Computed values

With WC, we obtain for Li₄Mn₃FeAs₄O₁₆ [Pm, No. 6] (remark: not the ground state; doubtful: it includes the strain energy of another functional's geometry) an enthalpy of mixing ΔH_mix from the Pnma end members LiMnAsO₄ and LiFeAsO₄ of 1.707 meV/atom.